Computed values

Pr4(SeO3)2(SeO4)F6 [C2/c] by r²SCAN -> occupation n_5d per Pr atom 1.0, normalized first moment of the occupied Pr 5d projected density of states about the VBM -3.42 eV, occupation n_4p per Se atom 1.9, normalized first moment of the occupied Se 4p projected density of states about the VBM -4.63 eV, occupation n_2p per O atom 4.8, normalized first moment of the occupied O 2p projected density of states about the VBM -2.22 eV
MnGeOS [P4/nmm] by r²SCAN -> occupation n_3d per Mn atom 5.2, E_F-referenced center of mass of the occupied Mn 3d partial DOS -3.97 eV, occupation n_4s per Ge atom 1.9, E_F-referenced center of mass of the occupied Ge 4s partial DOS -8.37 eV, occupation n_4p per Ge atom 1.6, E_F-referenced center of mass of the occupied Ge 4p partial DOS -4.72 eV
Au₃Bi₂Ga [Imm2] by r²SCAN -> occupation n_6s per Bi atom 1.9, E_F-referenced center of mass of the occupied Bi 6s partial DOS -10.92 eV, occupation n_6p per Bi atom 3.1, E_F-referenced center of mass of the occupied Bi 6p partial DOS -3.36 eV
La3PtCu3 [Imm2] by r²SCAN -> occupation n_3d per Cu atom 9.7, E_F-referenced center of mass of the occupied Cu 3d partial DOS -3.13 eV
V3Se4 [P63/m] by r²SCAN -> occupation n_3d per V atom 3.8, E_F-referenced center of mass of the occupied V 3d partial DOS -1.85 eV, occupation n_4p per Se atom 4.6, E_F-referenced center of mass of the occupied Se 4p partial DOS -3.50 eV
AlMg₁₄Zr [Amm2] by r²SCAN -> occupation n_4d per Zr atom 3.9, E_F-referenced center of mass of the occupied Zr 4d partial DOS -1.25 eV, occupation n_3p per Al atom 3.3, E_F-referenced center of mass of the occupied Al 3p partial DOS -2.50 eV
BaBr₅Mn [C2/c] by r2SCAN+U+rVV10 -> occupation n_5p per Ba atom 6.0, normalized first moment of the occupied Ba 5p projected density of states about the VBM -12.13 eV, occupation n_3d per Mn atom 5.2, normalized first moment of the occupied Mn 3d projected density of states about the VBM -3.89 eV, occupation n_4p per Br atom 5.6, normalized first moment of the occupied Br 4p projected density of states about the VBM -1.86 eV
ordered Hf₁.₅Ti₀.₅Ru [P4/mmm] by r²SCAN -> occupation n_5d per Hf atom 2.9, E_F-referenced center of mass of the occupied Hf 5d partial DOS -2.38 eV, occupation n_3d per Ti atom 2.9, E_F-referenced center of mass of the occupied Ti 3d partial DOS -1.09 eV, occupation n_4d per Ru atom 7.4, E_F-referenced center of mass of the occupied Ru 4d partial DOS -2.74 eV
CuGa₂Y [Cmcm] by r²SCAN -> occupation n_4p per Ga atom 2.4, E_F-referenced center of mass of the occupied Ga 4p partial DOS -2.83 eV
Br₂Cl₂CrRb₂ [Cmce] by r2SCAN+U+rVV10 -> occupation n_3p per Cl atom 5.6, normalized first moment of the occupied Cl 3p projected density of states about the VBM -3.89 eV
AsLaNi₂Sn [P4/nmm] by r²SCAN -> occupation n_4p per As atom 3.6, E_F-referenced center of mass of the occupied As 4p partial DOS -3.86 eV
Ag₃Al₂Zn₄ [C2/m] by r²SCAN -> occupation n_4d per Ag atom 9.8, E_F-referenced center of mass of the occupied Ag 4d partial DOS -5.86 eV, occupation n_3d per Zn atom 10, E_F-referenced center of mass of the occupied Zn 3d partial DOS -8.02 eV, occupation n_3p per Al atom 2.9, E_F-referenced center of mass of the occupied Al 3p partial DOS -4.06 eV
PdSc₂ [Pnma] by r²SCAN -> occupation n_3d per Sc atom 1.8, E_F-referenced center of mass of the occupied Sc 3d partial DOS -1.51 eV, occupation n_4d per Pd atom 9.2, E_F-referenced center of mass of the occupied Pd 4d partial DOS -3.71 eV
LuNi [Pnma] by r²SCAN -> occupation n_5d per Lu atom 2.2, E_F-referenced center of mass of the occupied Lu 5d partial DOS -2.29 eV, occupation n_4f per Lu atom 14, E_F-referenced center of mass of the occupied Lu 4f partial DOS -4.70 eV, occupation n_3d per Ni atom 8.9, E_F-referenced center of mass of the occupied Ni 3d partial DOS -1.95 eV
F₅RbSn [C2/c] by r²SCAN -> occupation n_2p per F atom 5.6, normalized first moment of the occupied F 2p projected density of states about the VBM -1.23 eV
CaLaIrPd [F-43m] by r²SCAN -> occupation n_4d per Pd atom 9.4, E_F-referenced center of mass of the occupied Pd 4d partial DOS -2.73 eV
Dy₂O₁₃Te₅ [P-1] by r2SCAN+rVV10 -> occupation n_5d per Dy atom 1.2, normalized first moment of the occupied Dy 5d projected density of states about the VBM -3.34 eV, occupation n_5s per Te atom 1.4, normalized first moment of the occupied Te 5s projected density of states about the VBM -8.04 eV, occupation n_5p per Te atom 1.9, normalized first moment of the occupied Te 5p projected density of states about the VBM -4.25 eV
GdMnSbO6 [P312] by r2SCAN+U -> occupation n_5s per Sb atom 0.7, normalized first moment of the occupied Sb 5s projected density of states about the VBM -7.48 eV, occupation n_5p per Sb atom 1.0, normalized first moment of the occupied Sb 5p projected density of states about the VBM -4.32 eV, occupation n_2p per O atom 5.0, normalized first moment of the occupied O 2p projected density of states about the VBM -2.20 eV
AgGa4S7 [Pmn21] by r2SCAN+rVV10 -> occupation n_4d per Ag atom 9.8, normalized first moment of the occupied Ag 4d projected density of states about the VBM -2.90 eV, occupation n_4s per Ga atom 1.0, normalized first moment of the occupied Ga 4s projected density of states about the VBM -7.59 eV, occupation n_4p per Ga atom 1.7, occupation n_3p per S atom 4.6
GeHgSe [C2/m] by r2SCAN+rVV10 -> occupation n_5d per Hg atom 10, E_F-referenced center of mass of the occupied Hg 5d partial DOS -7.01 eV, occupation n_4s per Ge atom 1.8, E_F-referenced center of mass of the occupied Ge 4s partial DOS -7.68 eV, occupation n_4p per Ge atom 2.2, occupation n_4p per Se atom 4.3
InNa₃Se₈U₃ [R-3m] by r2SCAN+rVV10 -> occupation n_5s per In atom 1.0, E_F-referenced center of mass of the occupied In 5s partial DOS -6.41 eV, occupation n_5p per In atom 1.5, occupation n_6d per U atom 2.2, occupation n_5f per U atom 3.0, E_F-referenced center of mass of the occupied U 5f partial DOS -0.84 eV
Ac₄AuI₅ [C2/m] by r2SCAN+rVV10 -> occupation n_5d per Au atom 9.3, E_F-referenced center of mass of the occupied Au 5d partial DOS -5.34 eV, occupation n_6d per Ac atom 2.2, occupation n_5f per Ac atom 0.3, E_F-referenced center of mass of the occupied Ac 5f partial DOS -3.64 eV, occupation n_5p per I atom 5.2
Y4GaAl12 [Im-3m] by r²SCAN -> occupation n_4d per Y atom 2.4, E_F-referenced center of mass of the occupied Y 4d partial DOS -2.42 eV, occupation n_4s per Ga atom 1.0, E_F-referenced center of mass of the occupied Ga 4s partial DOS -7.24 eV, occupation n_4p per Ga atom 2.3, E_F-referenced center of mass of the occupied Ga 4p partial DOS -3.78 eV
AlMgS₄Ti [Imma] by r²SCAN -> occupation n_3p per Al atom 1.7, occupation n_3d per Ti atom 2.6, normalized first moment of the occupied Ti 3d projected density of states about the VBM -2.65 eV, occupation n_3p per S atom 4.9, normalized first moment of the occupied S 3p projected density of states about the VBM -3.71 eV
GeIrSe₄ [C2/m] by r2SCAN+rVV10 -> occupation n_4s per Ge atom 1.4, E_F-referenced center of mass of the occupied Ge 4s partial DOS -8.51 eV, occupation n_4p per Ge atom 2.3, occupation n_5d per Ir atom 7.6, E_F-referenced center of mass of the occupied Ir 5d partial DOS -2.77 eV, occupation n_4p per Se atom 4.3
Ca₅N₅V [Pbcm] by r²SCAN -> occupation n_3d per V atom 3.2, normalized first moment of the occupied V 3d projected density of states about the VBM -2.52 eV, occupation n_2p per N atom 4.6, normalized first moment of the occupied N 2p projected density of states about the VBM -1.49 eV
ErMo₄Na₅O₁₆ [I4₁/a] by r²SCAN -> occupation n_5d per Er atom 1.1, normalized first moment of the occupied Er 5d projected density of states about the VBM -2.85 eV, occupation n_4d per Mo atom 3.4, normalized first moment of the occupied Mo 4d projected density of states about the VBM -3.61 eV, occupation n_2p per O atom 4.8, normalized first moment of the occupied O 2p projected density of states about the VBM -1.87 eV
EuGeLi₂S₃Se [Cm] by r²SCAN -> occupation n_5d per Eu atom 1.3, occupation n_4f per Eu atom 7.0, normalized first moment of the occupied Eu 4f projected density of states about the VBM -0.06 eV, occupation n_4s per Ge atom 1.2, normalized first moment of the occupied Ge 4s projected density of states about the VBM -11.43 eV, occupation n_4p per Ge atom 2.2
Ca₃Cu₂P₄Sn₂ [P-3m1] by r2SCAN+rVV10 -> occupation n_3d per Cu atom 9.8, E_F-referenced center of mass of the occupied Cu 3d partial DOS -3.76 eV, occupation n_5s per Sn atom 1.7, E_F-referenced center of mass of the occupied Sn 5s partial DOS -6.93 eV, occupation n_5p per Sn atom 2.1, occupation n_3p per P atom 4.4
Ge₂Mn₃Sc [P6₃/mmc] by r²SCAN -> occupation n_4p per Ge atom 3.5, E_F-referenced center of mass of the occupied Ge 4p partial DOS -3.39 eV
Ca₂SiZn₃ [Fmmm] by r²SCAN -> occupation n_3d per Zn atom 10, E_F-referenced center of mass of the occupied Zn 3d partial DOS -7.34 eV, occupation n_3p per Si atom 4.2, E_F-referenced center of mass of the occupied Si 3p partial DOS -2.22 eV
LaSnZr [P4/nmm] by r²SCAN -> occupation n_5s per Sn atom 1.3, E_F-referenced center of mass of the occupied Sn 5s partial DOS -7.18 eV, occupation n_5p per Sn atom 3.1, E_F-referenced center of mass of the occupied Sn 5p partial DOS -1.85 eV